DFT results

| formula | symmetry | system | experimental value | theory | result |
|---|---|---|---|---|---|
| C | Fd-3m | - | shear modulus 535 GPa (diamond), Young's modulus 1141 GPa (diamond, indenter tip), Poisson's ratio 0.07 (diamond, 298 K), Knoop hardness 8000 kgf/mm² (diamond, natural) | DFT (LDA) | shear modulus (VRH average) 539.4 GPa; Hill-averaged Young's modulus 1167 GPa; energy relative to the P63/mmc phase -11.60 meV/atom; Poisson's ratio ν$_H$ in the Hill approximation 0.082; Vickers hardness (empirical model) 81.45 GPa |
| WTaGe$_2$Si$_2$ | C2/m | - | - | PET-MAD-S 1.6 (machine-learned potential) | shear modulus (VRH average) 140.9 GPa; Hill-averaged Young's modulus 329.3 GPa |
| Sn$_2$SrCaO$_6$ | P4/mmm | - | - | DFT-r2SCAN | shear modulus (VRH average) 96.79 GPa; Hill-averaged Young's modulus 243.8 GPa; elastic stiffness c11 328.9 GPa; elastic stiffness c12 90.51 GPa; elastic stiffness c13 88.14 GPa |
| Cd4TeSe3 | P-43m | on the lattice of Hg4TeSe3 | - | PET-OMAD-S (machine-learned potential) | shear modulus (VRH average) 15.13 GPa; Hill-averaged Young's modulus 40.71 GPa; elastic stiffness c11 55.78 GPa; elastic stiffness c12 37.98 GPa; elastic stiffness c44 21.58 GPa; Poisson's ratio ν$_H$ in the Hill approximation 0.345 |